{"compound": "Pd4ZrHf3Ge4", "space_group": "Pm", "method": "r2SCAN+D3(BJ)+SOC", "ΔH_mix relative to ZrPdGe (Pnma) and HfPdGe (Pnma) [meV per atom]": 0.009}